First-principles data

## ZrTaW2C4 (C2/m), at 1.5 GPa
LDA results
N(E) within ~0.2 eV of EF: 0.243 states/eV per atom